When [Ce(CO₃)(H₂O)₇]⁺(aq) (capped square antiprismatic, doublet, ligand bound by 2 O; ligand, in any protonation state: carbonate) is calculated with ωB97M-V/SMD//B3LYP-D4 with no outer waters, the lowest Ce–O(L) Wiberg bond order is 0.42, the WBI_max(Ce–O_ligand) is 0.45, the lowest Ce–OH2 Wiberg bond index is 0.25 and the maximum Ce–OH₂ Wiberg bond index is 0.28.
When InSb (F-43m) with Si on 3.12% of the Sb sites (4.5×10²⁰ cm⁻³) (periodic array of neutral dopants, at the undoped r2SCAN+rVV10 lattice, no spin-orbit coupling) is calculated with HSE06 on r2SCAN geometries (remark: not checked against measurements), the Fermi level depth below the valence band maximum (undoped host, rigid-band approximation, same hole concentration) is 0.203 eV and the DOS at the Fermi level in the rigid-band approximation (undoped host, same hole density) is 3.5e+21 per eV per cm³.
We ran TASK on O vacancy close to the Si(110)/SiO₂ interface (distance to interface 1 = 2.4 Å, in a-SiO₂, Si coordination number 2) (remark: one site in one model; shallow levels aren't counted) and found that its q for all EF within the Si band gap is 0.00 e.
We ran detailed balance with unit sticking on optB88-vdW//rev-vdW-DF2 on Ni(iPr-dad)2 adsorbed on Ni/Si-terminated NiSi(010) (axes b < a < c) (iPr-dad: 1,4-diisopropyl-1,4-diazabutadiene) (remark: the same calculation in rev-vdW-DF2 missed its lab check on binding energies) and found that its log10 of the rate constant for desorption in s⁻¹ at 200 °C is -14.7, its log10 of the rate constant for desorption in s⁻¹ at 300 °C is -8.5 and its log10 of the rate constant for desorption in s⁻¹ at 400 °C is -4.1.
When intact adsorbed AlMe2Cl on F-terminated Si(100)-(2×1) (one F per dimer atom) (adsorbed at a surface density of 0.85 × 10¹⁴ per cm²) is calculated with r2SCAN on r2SCAN+rVV10 geometries (remark: at best metastable, as a reacted form is lower), the change in the vacuum energy level from the adsorbate-free to the adsorbate-covered surface is -0.31 eV.
We ran DFT-HSE06 on interstitial H (charge 0; as H on metal; nearest metals In at 2.4 Å, Zn at 2.7 Å, Zn at 2.8 Å, Zn at 3.0 Å and In at 3.1 Å) in amorphous In-Ga-Zn-O (In:Ga:Zn = 3:1:2) (remark: not checked against measurements; a learned potential made the glass; the structure isn't a minimum in HSE06) and found that its negative-U indicator E(q) − [E(q+1) + E(q−1)]/2, positive if this form is never stable, counting only the hydride at -1 is 2.37 eV.
We ran rev-vdW-DF2 on Ag_4 on a bare (110)-oriented rutile TiO₂ substrate (adsorbed without reacting with the surface) (remark: the same calculation in r2SCAN+rVV10 missed its lab check; depends on the slab's thickness) and found that its E_upright/heaped − E_flat is 0.04 eV.
We ran RPBE//r2SCAN+rVV10 on the etch step (*NH)2(*O)SiF + HCl(g) → (*NH)(*O)SiClF + *NH2 (HCl breaking the Si-N back bond) on amorphous Si2N2O with 1.7 NH2, 3.4 OH and 3.4 NH per nm² (at the Si that starts bonded to F at 1.59, O at 1.64, N at 1.69 and N at 1.71 Å, whose 1.71 Å bond breaks, 1.18 nm² cell) (remark: not checked against measurements; a proton is already shared or passed in the adsorbed state; one patch of a glass that a learned potential made; one site of one small amorphous model; the surface is metastable, as it has a lower form) and found that its energy change on adsorption of the intact reactant (negative if bound) is -0.43 eV.
We ran PBEsol on r2SCAN geometries on La on Au's site in Au (space group Fm-3m) (remark: not checked against measurements) and found that its solution energy of La relative to bulk La is -1.74 eV.
We ran DFT-r2SCAN on an O atom (bonded to 2 Ga and 1 Zn; 3.77 Å from the defect) at an O vacancy (charge 0; the missing O was bonded to 1 Ga and 2 Zn; nearest metals Ga at 1.5 Å, Zn at 1.8 Å, Zn at 2.1 Å, Ga at 2.8 Å and Ga at 3.3 Å) in gallium zinc oxide (amorphous, 1 Ga per 1 Zn) (remark: not checked against measurements; a learned potential made the glass; with the core hole its sign may differ) and found that its O 1s binding energy shift in the initial-state approximation, relative to the O mean in the pristine film is -0.31 eV and its initial-state ΔBE(O 1s) vs. the same atom without the defect is -0.02 eV.
We ran ωB97M-V//r2SCAN+rVV10 on PH₃ on GaN(0001) with 0.75 Cl per top Ga atom (molecular adsorbate, areal density 0.95 nm⁻²) (remark: not checked against measurements; the slab has an unscreened polarization field; at best metastable, as a reacted form is lower in r2SCAN+rVV10; a bond of the surface opens) and found that its adsorption energy, defined as E(adsorbate/surface) − E(surface) − E(free adsorbate) is -0.55 eV.
When the reaction Si-O + H2S → Si-SH + H-O of one molecule with one Si-O bond in porous organosilicate glass (SiCOH) with a CH3:Si ratio of 2:3 (Si₂₇C₁₈O₄₅H₅₄ model) (at a typical Si–O–Si linkage of 141°, breaking bond 1.62 Å, target Si bonded to 3 O and 1 C, leaving O to 2 Si) is calculated with r2SCAN+rVV10 (remark: this method missed its lab check on reaction energies; the glass is a bond-switching model), the overall reaction energy from the free gas molecule and guest-free glass to the product (negative if downhill) is 0.70 eV.
We ran r2SCAN+rVV10 on the ligand transfer F* + SiCl4 → Cl* + SiFCl3, which hands Cl to the added Zn atom (originally bonded to 5 F) on ZnF₂(110) + 1 ZnF₂ unit (cell area 1.65 nm²) (remark: not checked against measurements; the product has a lower form) and found that its reaction energy at infinite separation of both reactants and products is -0.51 eV and its energy to desorb the gaseous product is 0.87 eV.
When the reaction Ir(hfac)(CO)2* → Ir(CO)2* + hfac* on Ir(211) precovered with 7.7 NH per nm² (1.82 nm² cell, hfac: hexafluoroacetylacetonate) is calculated with harmonic transition-state theory on rev-vdW-DF2 (remark: this method missed its lab check on clean surfaces' barriers; the barrier may be far too high, as the path may not begin at the reactant's lowest pose; DFT didn't follow the whole path; may be too fast, as any rise to the separated fragments isn't counted), the log10 of the reactive sticking coefficient at 300 °C, neglecting site blocking by the layer is 0.0.
When the band of the O-H stretch of OH bonded to two Hf (one mode per cell) at the reacting site before the step O-MoF5* + H2O → O-MoF4(OH)* + HF (earlier: MoF6 binds at O-H and loses F as HF) on HfO₂(1̄11) (monoclinic, hydroxylated, terminal OH 2.3/nm², bridging OH 2.3/nm²) (simulation cell of 1.3 nm²) is calculated with DFT-PBEsol (remark: not checked against measurements; other bonds also changed, which the equation doesn't show), the IIR per cell (E ⊥ surface) is 39 km/mol.
We ran optB86b-vdW on r2SCAN geometries on ruthenium diffusion by exchange with a vacancy in ScAl (space group Pm3̄m) (starting from Ru_Sc + V_Sc, lowest-energy pair with Ru moved to the Al site) (remark: the same calculation in r2SCAN missed its lab check; the whole cell distorts, so it may depend on the cell's size; may not be converged with the cell's size; an upper bound) and found that its Ea for diffusion at constant cv is 1.22 eV.
When an O atom (neighbours Ga at 1.87 Å (which has 4 O), Ga at 1.90 Å (5 O), Zn at 2.00 Å (4 O)) in amorphous In-Ga-Zn oxide (In:Ga:Zn = 1:4:1) (defect-free, quenched sample 4) is calculated with LAK ΔSCF on r2SCAN geometries (remark: not checked against measurements; a learned potential made the glass), the O 1s binding energy relative to the average for oxygen in the defect-free film is -0.31 eV.
We ran DFT-r2SCAN on HfO₂ in the tetragonal P42/nmc structure with Sc replacing 6.25% of the cations, charge-balanced by vacancies on 1.56% of the O sites (-1% biaxial strain relative to the polar phase's (001) plane, lowest-energy orientation for this phase, one Hf₃₀Sc₂O₆₃ SQS cell) (remark: the same calculation in r2SCAN+rVV10 missed its lab check) and found that its ΔE vs. polar Pca21 film is 62.3 meV per formula unit.
We ran RPBE//rev-vdW-DF2 on the reaction TaCp2(NH)* → TaCp(NH)* + (Cp)* on N-terminated ε-TaN(10-11) (remark: the barrier may be far too high, as the path may not begin at the reactant's lowest pose; an earlier saddle may be higher) and found that its activation barrier relative to the adsorbed reactant is 0.26 eV.
When the ligand exchange Sb(N(CH₃)₂)3(g) + SiH₂Cl₂(g) → Sb(N(CH₃)₂)2Cl(g) + SiH₂ClN(CH₃)₂(g) is calculated with ωB97X-D3(BJ), the Sb-Cl distance (new bond, first product) is 2.39 Å, the MBO(Sb–Cl) for the new bond in the first product is 0.91, the first product's Hirshfeld charge on antimony is 0.47 e, the distance between the newly bonded Si and N atoms in the second product is 1.70 Å, the Mayer's bond order for the new silicon-nitrogen bond in the second-listed product is 1.21 and the Hirshfeld charge at the Si center of the second product is 0.36 e.
When (Ta, N)-codoped Pbcn Hf₀.₅Zr₀.₅O₂ with 12.5% of the cations replaced by Ta and 6.25% of the anions by N (relaxed lattice parameters and positions (zero stress), one Hf₁₄Zr₁₄Ta₄O₆₀N₄ SQS, no configurational averaging) is calculated with DFT-r2SCAN (remark: not checked against measurements), the pseudocubic short-axis length is 4.930 Å, the intermediate axis length of the pseudocubic unit cell is 5.204 Å and the longest edge of the pseudocubic cell is 5.721 Å.
We ran LAK on r2SCAN geometries on an O atom (bonded to 2 Ga and 1 Zn; 2.49 Å from the defect) at interstitial H (charge -1; as a hydroxyl; nearest metals Ga at 2.4 Å, Ga at 2.5 Å, Ga at 2.9 Å, Ga at 3.0 Å and Ga at 3.2 Å) in gallium zinc oxide (amorphous, 5 Ga per 1 Zn) (remark: such values missed their lab check; a learned potential made the glass; metals trap two of the electrons; includes a lasting rearrangement of the glass) and found that its ¹⁷O quadrupole coupling C_Q (eQV_zz/h) is 4.16 MHz.
We ran DFT-r2SCAN on the V_Os–Ar complex in OsAl (space group Pm3̄m) (Ar coordinated by 8 Al and 6 Os, vacancy formation energy included, Ar referenced to Ar gas and removed Os to elemental Os) (remark: not checked against measurements) and found that its solution energy without ZPE correction is 7.51 eV and its heat of solution with zero-point correction is 7.54 eV.
When the band of the rock of CH3 bonded to Si (mixed with the antisymmetric Si-C stretch of CH3 bonded to Si; bend of OH bonded to two Zr; the 3rd highest in wavenumber of 3 such; 2 modes per cell) at the reacting site after the step O-H* + SiMe3(NMe2) → O-SiMe3* + HNMe2 on hydroxylated monoclinic ZrO2(001), with 7.5 bridging OH per nm² (1.1 nm² cell) is calculated with DFT-PBEsol (remark: not checked against measurements; the product may have lower forms; rough, from few k-points), the integrated IR absorption intensity per cell, summed over both in-plane polarisations is 220 km/mol.